Calculated properties

chalcopyrite MgSiAs2 / WC / energy of formation: -0.3 eV per atom
tetragonal zircon BiVO4 (space group I41/amd) / r2SCAN / energy of formation: -2.1 eV per atom